crystal & symmetry & functional & remark & energy of mixing from CaPbHgO2Cl2 and CaSnHgO2Cl2 in the Cm structure [meV/atom] \\
\hline
monoclinic Hg3Pb2SnCa3O6Cl6 & Cm, no. 8 & HSE12s & doubtful: it includes the strain energy of another functional's geometry & -4.623 \\